Simulation summary

compound	symmetry	case	theory	result
BaPbTeSe	R3m, rhombohedral	[0001] axis strained by +1%, remaining dimensions unchanged	DFT-PBE	average nearest-neighbour interatomic distance 3.262 Å; shortest center-to-vertex distance in the Pb coordination polyhedron 3.252 Å; largest Pb–ligand distance in the first coordination shell 3.276 Å
Cr₃GaO	Pm3̄m, cubic	lattice fixed to that of Cr₃GaN	DFT-HSE06	largest on-site spin moment 0.398 Bohr magnetons
zinc-blende gallium nitride	F4̄3m, cubic	[001] axis strained by +2.4%, remaining dimensions unchanged	DFT-PBE	elastic strain energy 5.115 meV per atom; tension-positive uniaxial stress 5.921 GPa
Hf2TeSeS2	-	sheet	DFT-PBEsol	ionization potential (IP) 5.43 eV